{"compound": "the first transition state in the aqueous cleavage of the Sc-O bond of ScF2(H2O)-OSc(OH)2(H2O) (a cluster model of Sc2O3) by H3PO4", "system": "3 further explicit waters, etchant at 1 mol/L, a path on which the metal first binds the new group; at this point: Sc-O forms", "method": "ωB97M-V/SMD//B3LYP-D4", "Wiberg bond order between the central Sc and the leaving O": 0.51, "IAO-derived charge of the scandium center [e]": 1.50, "partial charge on the leaving oxygen from intrinsic atomic orbital analysis [e]": -0.82, "Wiberg index of the developing Sc···O bond": 0.07}
{"compound": "the first intermediate in the aqueous cleavage of the Sc-O bond of Sc(OH)2(H2O)-OSi(OH)3 (a cluster model of a silicate of Sc) by HCl", "system": "3 further explicit waters, etchant at 1 mol/L, its parts already together, a path on which the metal first binds the new group; at this point: with the bond whole and a new group other than water on the metal", "method": "ωB97M-V/SMD//B3LYP-D4", "Wiberg bond order between the central Sc and the leaving O": 0.66, "IAO-derived charge of the scandium center [e]": 1.25, "partial charge on the leaving oxygen from intrinsic atomic orbital analysis [e]": -0.99, "Sc-Cl Wiberg bond order (new bond)": 0.71}